DFT results

BaCr2RuO6 [P2/m] / r2SCAN+U / maximum on-site magnetic moment 2.42 μ_B / μ_0M_s 0.08 T / energy change from FM to the most stable non-FM ordering -31 meV per magnetic atom
PtTe₄Ti₂ [P2/m] / r2SCAN+rVV10 (remark: the magnetic order is undecided) / maximum on-site magnetic moment 0.08 μ_B / μ_0M_s 0.00 T / abs(P(EF)) 9 % / energy change from FM to the most stable non-FM ordering 0.0 meV per magnetic atom